Simulation summary

Compound; System; Method; Remark; Base-10 logarithm of the per-site net rate in s⁻¹ at 150 °C, assuming no competing reactions; Base-10 logarithm of the per-site net rate in s⁻¹ at 250 °C, assuming no competing reactions; Base-10 logarithm of the per-site net rate in s⁻¹ at 350 °C, assuming no competing reactions
a-SiO2 (4.1 OH/nm²); "reaction [C2H3O2]* + AlMe3 → Me* + [C2H3O2]AlMe2 (AlMe3 = trimethylaluminium) at a full inhibitor layer of acetic acid (bound by AcOH + OH* → C2H3O2* + H2O; 3.4 per nm²), cell footprint 1.45 nm², gas pressure set to 10 Pa"; transition-state theory on HSE06-D3(BJ)//r2SCAN+rVV10; "not checked against measurements; from a constrained structure, not a true saddle; one patch of a glass that a learned potential made; the slab has a lower form; with estimated vibrations"; -2.4; -2.2; -2.1